First-principles data

| Compound | System | Theory | Remark | Quadrupole coupling constant e²qQ/h of ⁷⁵As [MHz] | net spin within the atom's Voronoi cell [electrons] |
|---|---|---|---|---|---|
| gallium monoarsenide | Au$_{Ga}$, charge +1, spin 3/2, about C3v symmetry, nucleus: As with 4 Ga at 2.45 to 2.46 Å, 6.17 Å from the atom with the most spin, mean of 3 alike | r²SCAN on HSE06 geometries | the ground state is unsure | 8.64 | 0.038 |